Computed values

AM05 gives a neutral Cs interstitial in Cs2ScCoBr6 [P-3m1] (30-atom cell, from the pure elements) (remark: doubtful: it includes the strain energy of another functional's geometry) an energy of formation of 0.30 eV.

r²SCAN predicts that neutral Y on the Zn site ($\mathrm{Y_{Zn}}$) in ZnAuY$_{2}$ [P4/mmm] (supercell of 32 atoms) has a DOS near E$_{F}$ (about ±0.4 eV) of 0.775 states/eV per atom.

v2-sregTM predicts that Sc$_{8}$AsPBi$_{6}$ [Immm] has a DOS near E$_{F}$ (about ±0.4 eV) of 0.253 states/eV per atom.

SG4 predicts that a neutral N interstitial in CaAu6Zn6 [P6/mmm] (39-atom cell, from the pure elements) (remark: doubtful: it includes the strain energy of another functional's geometry) has an energy of formation of 2.28 eV.

r2SCAN+SOC gives a Ti$_{3}$HfP$_{2}$(100) slab [I4mm] (thickness t = 7.2 Å) (remark: doubtful: it includes the strain energy of another functional's geometry) an E$_{surf}$ of 2.08 J/m2.

r²SCAN predicts that a Cu$_{6}$Pt$_{2}$Mn(001) slab [C2/m] (thickness t = 11.1 Å) (remark: not the ground state) has an E$_{surf}$ of 1.71 J/m2.

r²SCAN predicts that a RhV(101) slab [P4/mmm] (thickness t = 4.3 Å) (remark: doubtful: the cells may differ in a second way, such as a distortion that only some of them made, so their differences needn't come from the stated change) has an electron work function of 4.70 eV.

GGA-PBEsol gives Sr$_{4}$PoS$_{3}$ [Pm$\bar{3}$m] an E$_{f}$ of -1.90 eV/atom.